Calculated properties

When SnGeO4 [Pmmm] (+3% uniaxial strain along [100]) is calculated with rigid-ion Morse (force field), the elastic strain energy is 10.69 meV atom⁻¹ and the axial stress under uniaxial loading (tensile positive) is 10.48 GPa.

When Sc2VAlN [P4/mmm] is calculated with HSE06 (remark: doubtful: it includes the strain energy of another functional's geometry), the formation energy is -1.05 eV/atom.

We ran MGGAC on LiLaTe2 [P-3m1, #164] and found that its hole effective mass (harmonic mean over directions) is 0.537 m_e.

When Ni3ZnSi2 [P6/mmm] is calculated with PBEsol, the electron-phonon resistivity at 300 K is 15.0 uOhm cm.

When W2NiPt [Pmmm, #47] (on the lattice of W2RuPt) is calculated with HSE06, the electronic DOS in a window of about ±0.2 eV centered on the Fermi energy is 0.551 states/eV per atom and the mean Fermi velocity ⟨vF⟩ is 4.536 10⁵ m/s.

We ran HSE06 on MgPb5SSe5 [P2/m] (+4.5% biaxial strain in the (001) plane) and found that its a-axis lattice constant is 7.745 angstrom, its b-axis length is 4.452 angstrom, its c-axis lattice parameter is 10.00 angstrom, its density ρ is 7.162 g cm⁻³, its average nearest-neighbor distance is 2.924 angstrom and its smallest first-neighbour distance of sulfur is 2.892 angstrom.

When silylpotassium [P21/m, #11] is calculated with PET-OMAD-S (machine-learned potential), the lowest zone-center optical phonon frequency (negative if imaginary) is 69.28 1/cm.

We ran HSE06 on ordered Hf0.75Zr0.25O2 [I-42m, #121] and found that its theoretical energy gap is 6.15 eV.

When Sn2Bi2Te2S3 [Cm, #8] is calculated with r2SCAN, the hole effective mass (harmonic mean over directions) is 0.216 m_e and the highest zone-center phonon frequency of the computed cell is 239.1 1/cm.

We ran HSE06+BSE on MgBePN3 [Cm, #8] and found that its RI at 589 nm (incl. excitons) is 2.148.

When MoCr7 [I4/mmm, #139] (-1% biaxial strain in the (001) plane) is calculated with PBEsol, the electronic DOS in a window of about ±0.2 eV centered on the Fermi energy is 0.719 states/eV per atom, the elastic strain energy is 4.316 meV atom⁻¹ and the direction-averaged in-plane stress σip (positive for tension) is -5.873 GPa.

When TiSTe [P-6m2, #187] (on the lattice of MoSTe) is calculated with PBEsol+DMFT, the largest long-lived d-shell local moment in the paramagnetic state is 0.292 μ_B, the largest instantaneous d-shell magnetic moment is 1.656 μ_B and the ratio of the quasiparticle effective mass to the band mass is 1.159.

We ran PBEsol on Ba2SrCaTe4 [I4/mmm] and found that its mean atomic volume is 38.1 A^3/atom.

We ran PBEsol on ditantalum silicide [I4/mcm, #140] (-1.5% biaxial strain in the (001) plane) and found that its mean atomic volume is 15.6 A^3/atom.

We ran HSE06 on NaAlSe2 [C2, #5] and found that its theoretical min. direct gap is 3.778 eV.

When Fr2Li3Br5 [C2/m] is calculated with r2SCAN, the hole effective mass (harmonic mean over directions) is 1.330 m_e and the highest zone-center phonon frequency of the computed cell is 342.3 1/cm.

We ran r2SCAN on V6IrCo [Pm-3] and found that its mean atomic volume is 12.9 A^3/atom.

We ran r2SCAN on CaGaSi [Pmmm, #47] and found that its electronic DOS in a window of about ±0.2 eV centered on the Fermi energy is 0.312 states/eV per atom, its directionally averaged bare plasma frequency is 4.305 eV and its (ρλ)_avg over directions is 19.56 10⁻¹⁶ Ω m².

We ran SCAN+rVV10 on Ca2CoPt3 [R-3m, #166] (remark: not the ground state) and found that its electronic DOS in a window of about ±0.2 eV centered on the Fermi energy is 0.522 states/eV per atom, its spin polarization near the Fermi level is 19.03 % and its maximum site-projected spin moment is 1.792 μ_B.

When PtRh [R-3m] is calculated with N12, the electronic DOS in a window of about ±0.2 eV centered on the Fermi energy is 1.796 states/eV per atom, the mean Fermi velocity ⟨vF⟩ is 4.056 10⁵ m/s, the directionally averaged bare plasma frequency is 8.474 eV, the unscreened plasma energy in the basal plane is 8.277 eV, the Drude plasma frequency for light polarized along c is 8.856 eV and the (ρλ)_avg over directions is 3.541 10⁻¹⁶ Ω m².

We ran PBEsol on TaCr2Mn [F-43m, #216] and found that its bulk elastic modulus is 260 GPa.

When Pt6SnPb5 [R32] (-2.25% biaxial strain in the (0001) plane) is calculated with r2SCAN, the lowest zone-center optical phonon frequency (negative if imaginary) is 53.95 1/cm.

When ScGaWO6 [P-31c, #163] (on the lattice of ScInWO6) is calculated with DD-RSH-CAM, the theoretical energy gap is 4.49 eV.

When Ag2CdGeS3Se [Cm] is calculated with r2SCAN+SOC (remark: doubtful: it includes the strain energy of another functional's geometry), the formation energy is -0.43 eV/atom.